AlSnS2 (R-3m), neutral S vacancy, 28-atom cell, from the pure elements by PET-OMAD-S (machine-learned potential) → energy of formation 1.35 eV
Rh3RuOs2Ba3P6 (F222) by r2SCAN → average distance from Os to its 4 nearest neighbors 2.328 Å
ordered Ba0.75Ca0.25 (P4/mmm), (110) surface, thickness t = 13.5 Å by HSE06 (remark: doubtful: it includes the strain energy of another functional's geometry) → surface formation energy 0.33 J/m²
AlMoTa2N2 (P4/nmm), Ga at the Al position, sublattice concentration 1/8 by HSE06 → substitution energy E_sub 0.40 eV